First-principles data

monoclinic (P21/c) HfO2 with Bi on 12.5% of the cation sites and compensating vacancies on 3.12% of the O sites, stress-free, one quasi-random Hf28Bi4O62 cell by r2SCAN+rVV10 → Bader charge of Bi (average) 1.97 e, Bader charge of Hf (average) 2.72 e, Bader charge of O (average) -1.36 e
orthorhombic perovskite NaO3Ta [Pnma] by DFT (PBEsol) (remark: this method missed its lab check) → theoretical energy band gap 2.7 eV; vs measured: band gap = 4.0 eV (perovskite, powder, solid-state synthesis at 850 °C)
layered hexagonal AlN (layers constrained to be planar) with 8.33% of all cations replaced by In, exclusively in alternate basal planes, supercell of Al44In4N48, σij = 0 for all components by DFT (PBEsol) (remark: not checked against measurements) → energy relative to the wurtzite phase 247.1 meV per formula unit
gaseous GaO2, name: gallium dioxide by r2SCAN-D4//ωB97X-D3(BJ) (remark: not checked against measurements) → IP_vert 10.71 eV, vertical first electron affinity 3.59 eV, anion vertical detachment energy 3.64 eV
OAc⁻ formation from Al(OAc)3 by gas-phase DEA with loss of neutral Al(OAc)2 by B2GP-PLYP-D3(BJ)//ωB97X-D3(BJ) (remark: not checked against measurements) → 0 K thermochemical threshold energy 2.81 eV
a-Si3N4 with 4.3 NH2/nm² and 4.3 NH/nm², F atom (bonded to Hf; accepting an H bond from N; F-Hf 1.95 Å) of intact adsorbed HfF4, surface coverage 0.86 nm⁻² by HSE06 ΔSCF on r2SCAN+rVV10 geometries (remark: its lab check passed, but had no case like this; one small patch, and a learned potential made the glass; the surface is metastable, as it has a lower form) → F 1s core ionization energy (relative to the vacuum level of the surface with no adsorbate, calibrated using one experimental peak) 688.97 eV
amorphous In-Zn oxide (In:Zn = 1:2), O atom (bonded to 2 In and 2 Zn; 3.07 Å from the defect) (the lower in shift of 2 such) at interstitial H (charge -1; as a hydroxyl; nearest metals Zn at 2.4 Å, In at 2.4 Å, In at 2.8 Å, Zn at 3.0 Å and In at 3.0 Å) by r2SCAN meta-GGA (remark: not checked against measurements; a learned potential made the glass; it may ionize in a larger cell; metals trap two of the electrons, and in HSE06 such forms are almost never as stable as charge +1; without the cell's charged background, about 0.2 eV higher per unit of positive charge; with the core hole its sign may differ) → initial-state ΔBE(O 1s) vs. the O mean in the defect-free film -0.05 eV, initial-state O 1s core-level shift (CLS) from the same atom's binding energy in the pristine structure -0.20 eV
pair of neutral Ge and Ir atoms in vacuum, zero of energy at infinitely separated atoms, lowest electronic state obtained by scalar-relativistic LDA (remark: not checked against measurements) → pair potential V(r) at r = 0.8 Å 489.4 eV, pair potential V(r) at r = 0.9 Å 296.6 eV
H3PO4-induced splitting of InCl2(H2O)-SbH2 (InSb model cluster) at its In–Sb bond under aqueous conditions, explicit solvation by 3 further H2O, 1 mol dm⁻³ etchant, mechanism in which the metal first coordinates the new ligand by ωB97M-V/C-PCM//B3LYP-D4 (remark: this method missed its lab check; the change with temperature is unreliable; the metal has fewer neighbors than in many solids, so may react far more easily than its film; the metal may hold too few waters; ωB97M-V's barriers on metals are below measured ones) → log10(k_Eyring/s⁻¹) per bond at 80 °C with 1 mol/L etchant -4.5, log10(k_Eyring/s⁻¹) per bond at 160 °C with 1 mol/L etchant -3.2
HfO2 (monoclinic, (001) orientation) on SiO2 (amorphous), O atom (bonded to 2 Hf at 1.92 to 1.93 Å with an angle of 139°; 2.3 Å from the defect's centre; 0.3 Å into the monoclinic HfO2 from the interface) at interstitial H (charge -1; 1.2 Å into the monoclinic HfO2 from the interface) in a stack by HSE06 ΔSCF (remark: atoms' shifts narrowly missed their lab check; one small model of the interface) → ΔEB(O 1s) relative to the same atom in the defect-free system -0.48 eV
monoclinic ZrO2(-111), hydroxylated (4.5 bridging OH per nm²), reaction C4H9S* + H2O → BuSH + OH* at a full inhibitor layer of butanethiol (bound by BuSH + OH* → C4H9S* + H2O; 3.0 per nm²), A = 1.33 nm², P = 10 Pa by transition-state theory on optB88-vdW//r2SCAN+rVV10 (remark: r2SCAN+rVV10 missed its lab check on layers' densities and losses) → activation energy for reaction out of the adsorbed state from the Arrhenius equation at 250 °C 0.47 eV, base-10 logarithm of the unimolecular rate constant from the adsorbed state in s⁻¹ at 250 °C 7.8, log10(k_−1/s⁻¹) for the reverse step at 250 °C 10.5, Arrhenius activation energy for product desorption into the gas phase at 250 °C 1.08 eV, log10 k_des (k_des in s⁻¹) for the gaseous product at 250 °C 7.3, log10 of the reactive sticking probability at 250 °C -4.3
methylated amorphous SiO2 with 2.8 × 10¹⁴ Si-CH3/cm² and 1.4 × 10¹⁴ OH/cm² (SiOCH model), reaction O-H* + MoO2Cl2 → O-MoO2Cl* + HCl at a full inhibitor layer of (dimethylamino)trimethylsilane (bound by SiMe3(NMe2) + H* → SiC3H9* + C2H7N; 0.7 per nm²), simulation cell cross-section 1.45 nm² by r2SCAN+rVV10 (remark: one patch of a glass that a learned potential made; the slab may have a lower form) → reacting H-Cl distance at the transition state 1.46 Å, reacting Mo-O distance at the transition state 2.01 Å, reacting O-H distance at the transition state 1.32 Å, reacting Mo-Cl distance at the transition state 2.78 Å
Al at the Σ5 [001] symmetric tilt grain boundary with (210) boundary plane in fcc Ir, substitutional (Ir replaced), solute loading 6.05 atoms per nm² by r2SCAN meta-GGA → shortest Al–Ir interatomic distance 2.37 Å, Bader charge of the Al solute 2.26 e, increase in normal expansion over the pure, solute-free grain boundary -0.17 Å
gas-phase WCl6 fragmenting into WCl5 and atomic chlorine by r2SCAN-D4//ωB97X-D3(BJ) (remark: not checked against measurements) → bond dissociation energy (BDE) at 0 K 2.46 eV
InGaZnO4 [P2/m], vacancy of Zn next to a vacancy of Zn, with its cations ordered, in its lowest form at each charge by r2SCAN meta-GGA (remark: not checked against measurements) → V_rel (q = -1, EF = VBM) -1.6 Å3, relaxation volume for q = -1, EF at the CBM -4.8 Å3
In-site-doped InP (F-43m) with 6.1×10²⁰ Cd atoms per cm³ (3.12% of that sublattice), periodically arranged neutral impurities, cell dimensions from r2SCAN+rVV10 for the undoped crystal, no spin-orbit interaction by HSE06 on r2SCAN geometries (remark: this method missed its lab check) → theoretical Eg(charged) − Eg(neutral) for the undoped host with as many holes in jellium -0.007 eV, blue shift of the absorption edge of the undoped host at the same hole concentration in jellium 0.332 eV, m*_opt (undoped host + jellium, same hole concentration) 0.495 m_0, unscreened Drude plasma frequency of the pure host with equivalent jellium-compensated hole doping 1.31 eV